Calculations on orthorhombic CoNiGe2 in Pmc21 with r²SCAN yield an average QTAIM charge of Co of -0.14 e, an average QTAIM charge of Ni of -0.17 e and an average QTAIM charge of Ge of 0.15 e.

With r²SCAN, we obtain for monoclinic Ni4Pd5Pt2 in C2/m an average QTAIM charge of Ni of 0.36 e, an average QTAIM charge of Pd of -0.13 e and an average QTAIM charge of Pt of -0.41 e.

With r²SCAN+rVV10, we obtain for CsSnI4 in Cmcm an average QTAIM charge of Cs of 0.86 e, an average QTAIM charge of Sn of 1.10 e and an average QTAIM charge of I of -0.49 e.

Calculations on triclinic C20H16CoN6O10 in P-1 with r²SCAN+rVV10 yield a magnetization of 0.071 T.

Calculations on tetragonal Ta2VRh in P4/mmm with r²SCAN yield a L* of 82, an a* (CIELAB colour) of -2, a CIELAB b* of 8 and a chroma C* of 8.

Calculations on rhombohedral ordered LaSe0.5S0.5 in R-3m with r²SCAN+rVV10 yield an E_form of -2.4 eV atom⁻¹.

With r²SCAN, we obtain for monoclinic Mg5Pt2Ga5 in C2/m a bare conduction-electron plasma energy E_p of 5.41 eV, a lowest principal unscreened plasma frequency of 4.72 eV, a lowest plasmon energy of 14.23 eV, a localized surface plasmon resonance quality factor −ε_1/ε_2 at 633 nm of 0.64, an opaque-surface solar absorptance α_sol of 29 % and a visible transmittance T_vis at a film thickness of 10 nm of 20 %.

With r²SCAN, we obtain for tetragonal LaMgPd2Al in P4/nmm a (ρλ)_max (worst transport axis) of 19.3 ×10⁻¹⁶ Ω m².

Calculations on monoclinic Pb2ZnTeO6 in C2/m with r²SCAN yield a Pb 6s PDOS per atom integrated over occupied states of 1.9, a DOS-weighted average of E − E_VBM over occupied Pb 6s states of -5.37 eV, a Pb 6p PDOS per atom integrated over occupied states of 0.9, a DOS-weighted average of E − E_VBM over occupied Pb 6p states of -3.16 eV, a Zn 3d PDOS per atom integrated over occupied states of 9.9 and a DOS-weighted average of E − E_VBM over occupied Zn 3d states of -4.72 eV.

Calculations on orthorhombic CaMg2Pt in Cmcm with r²SCAN yield a reflectance (λ = 450 nm) of 58 %, a reflectance (λ = 550 nm) of 64 %, a reflectance (λ = 633 nm) of 69 % and a reflectance (λ = 650 nm) of 70 %.

Calculations on orthorhombic FrSbTeO6 in Imma with HSE yield a theoretical bandgap energy of 2.5 eV.

Calculations on orthorhombic CuPdScO4 in Imma with r²SCAN shifted to the HSE06 gap yield a theoretical absorption edge offset above E_g of 0.21 eV, an absorption threshold for vertical transitions at α = 10 μm⁻¹ of 1.38 eV, a direct optical absorption coefficient α at λ = 589 nm of 66 per μm and a maximum theoretical PV efficiency for a 0.5-micrometer-thick absorber (direct absorption only) of 23.8 %.